At the r2SCAN on HSE06 geometries level, a vacancy of Ga next to interstitial H in wurtzite GaN [P63mc] (charge +1, spin 3/2, about Cs symmetry, nucleus: Ga with 4 N at 1.93 to 1.95 Å, 1.95 Å from the atom with the most spin, mean of 2 alike) (remark: a state with opposed spins is lower; the ground state is unsure; the isotropic part lacks core polarization; in a test radical the isotropic part was over 25% off the all-electron value) shows a gallium-69 contact hyperfine constant of -34.7 MHz and a Ga-69 dipolar hyperfine constant A_dip (A∥ = A_iso + 2A_dip) of 0.98 MHz.

According to PBEsol on HSE06 geometries, an aluminum–fluorine defect pair (Al_{Ga}–Fᵢ) in IGZO [P2/m, no. 10] (Ga and Zn ordered in rows, charge +2, spin 3/2, about C1 symmetry, nucleus: Ga with 5 O at 1.89 to 2.10 Å, 4.38 Å from the atom with the most spin) (remark: the isotropic part lacks core polarization) has a gallium-69 contact hyperfine constant of -23.2 MHz and a Ga-69 dipolar hyperfine constant A_dip (A∥ = A_iso + 2A_dip) of -0.32 MHz.

According to HSE, a gallium monovacancy (VGa) in monoclinic gallium oxide (charge +2, spin 3/2, on the Ga site with 4 O at a mean 1.84 Å, about C1 symmetry, nucleus: Ga with 6 O at 1.90 to 2.11 Å, 1.98 Å from the atom with the most spin) (remark: a lower, rearranged state exists; the state is in doubt; the ground state is unsure; the isotropic part lacks core polarization) has a gallium-69 contact hyperfine constant of -27.1 MHz and a Ga-69 dipolar hyperfine constant A_dip (A∥ = A_iso + 2A_dip) of -0.34 MHz.